hybrid DFT (HSE06) predicts that Si-site In complexed with H in the vicinity of the Si(001)–HfO2 interface (3.0 Å into the silicon from its upper (001) interface with HfO2 (interface 1)) (remark: one site in one model; shallow levels aren't counted; its depth differs with its charge) has an equilibrium trap charge state with EF at Ev of Si of 1 e and a stable charge state at the Si CBM of 0.00 e.